Computed values

With r2SCAN, we obtain for an added W atom in Pd2Si in P-62m (having taken the site of one Pd, which it pushed off) a q_Bader(W) of 0.54 e, a local magnetic moment on W of 0 Bohr magnetons, a relaxation volume ΔV_rel of 21.0 Å^3, a shortest W-Si interatomic distance of 2.47 Å and a shortest W-Pd interatomic distance of 2.82 Å.